Simulation summary

## NbPt2 (Immm)
HSE03+SOC results
DOS near E_F (about ±0.2 eV): 0.467 states/eV per atom
mean Fermi speed: 6.860 10⁵ m/s

## TiAgIn (C2/m, #12)
HSE06 results
DOS near E_F (about ±0.2 eV): 0.353 states/eV per atom
spin polarization P close to the Fermi level: 22.30 %
largest atomic spin magnetic moment: 1.064 μ_B

## ZrNiGe(001) (Pnma, #62), slab thickness = 3.6 Å
LDA results
DOS near E_F (about ±0.2 eV): 0.972 states/eV per atom

## W2NCl8 (P-1, #2), F at the Cl position (site 4 of 4), substitution level 1/24
r²SCAN+rVV10 results
cell parameter a: 6.171 Å
b: 6.292 Å
length of lattice vector c: 6.945 Å
average distance from the dopant site to its nearest neighbor: 1.856 Å
ΔV_atom/V_atom: -1.022 %

## Sn3Ge8Si (Cm), neutral Ge vacancy (site 8 of 8), 36-atom cell
HSE06 results
theoretical E_LUMO − E_HOMO: 0.000 eV

## Ta3TiMo2Pt2 (I4mm, #107)
PET-OMAD-S (machine-learned potential) results
remark: doubtful: the cell and its end members may not have kept one structure
excess enthalpy over a mechanical mixture of P4/mmm Ti2MoPt and P4/mmm Ta2MoPt: -10.66 meV atom⁻¹

## Ba2ZnSi3 (Fmmm, #69), neutral Ba vacancy defect (next to 8 Si and 4 Zn), simulation box of 24 atoms
r2SCAN results
mean outward displacement of first-shell atoms from the defect site: 0.042 Å
largest atomic shift in the host crystal: 0.118 Å

## Sc4InSnC2(11-20) (P-6m2, #187), slab thickness = 6.6 Å
HSE06 results
remark: doubtful: it includes the strain energy of another functional's geometry
E_surf: 1.49 J/m²